Calculated properties

Formula	Case	Functional	Remark	Result
Ge(110) with top-site H termination (one H per top Ge atom) and 4.4 Cl per nm² substituted for H	reaction H(surface) + HCl(g) → Cl(surface) + H2(g), A = 1.36 nm² per surface cell	RPBE//r2SCAN+rVV10	r2SCAN+rVV10 missed its lab check on metals	integral reaction energy at this coverage, averaged from zero coverage -0.41 eV; mean differential reaction energy over the coverage step from 2.2 per nm² to this coverage -0.36 eV
Si(111) slab with I surface coverage of 5.2 atoms per square nanometre, built from the bare (2×2) surface with adatoms and rest atoms	reaction 1/2 I2(g) → I(surface), A = 1.53 nm² per surface cell	HSE06//r2SCAN+rVV10	r2SCAN+rVV10 missed its lab check on metals; a rebuilt layer, which a real surface needn't reach	integral reaction energy at this coverage, averaged from zero coverage -1.76 eV; mean differential reaction energy over the coverage step from 3.9 per nm² to this coverage -1.34 eV